| Compound | Space group | Method | Density of states within about 0.4 eV of the Fermi energy [states/eV per atom] | Alloy formation enthalpy from the R-3m parent compounds Ta$_6$Al$_7$ and Nb$_6$Al$_7$ [meV atom⁻¹] |
|---|---|---|---|---|
| Ta2Nb4Al7 | R-3m | DFT (PBEsol) | 0.597 | 4.072 |